Computed values

tetragonal TiPb2SiO6 in #123
functional: GGA-PBEsol
remark: doubtful
average ε∞: 7.356
long-wavelength index of refraction (isotropic average): 2.712

orthorhombic CuCo3Ti4 in #47
functional: PET-OMat-S (machine-learned potential)
min. optical phonon freq. at Γ (imag. as negative): -27.29 cm-1

cubic ReSTe in #216
functional: HSE06 hybrid DFT
ΔHf: -0.5 eV per atom

rhombohedral AlGa3P4 in #160, -2.4% uniaxial strain along [0001], other dimensions held
functional: GGA-PBEsol
calculated band gap: 1.2 eV

D022 VPt3 in I4/mmm, +1% biaxial strain in the (100) plane
functional: r2SCAN meta-GGA
min. optical phonon freq. at Γ (imag. as negative): 104.6 cm-1

Pt2Si in I4/mmm, +1.8% shear strain between [110] and [001]
functional: r2SCAN meta-GGA
N(E) within ~0.2 eV of EF: 0.236 states/eV per atom
average vF: 11.11 10⁵ m/s
E_strained − E_unstrained: 0.981 meV/atom
τ_shear: 1.095 GPa

tetragonal ZnMgS2 in #141
functional: MS2
calculated minimum direct band gap: 1.760 eV

rhombohedral Sn4SiGe3 in #160
functional: r2SCAN meta-GGA
remark: without LO-TO splitting
top zone-centre optical mode: 327 cm-1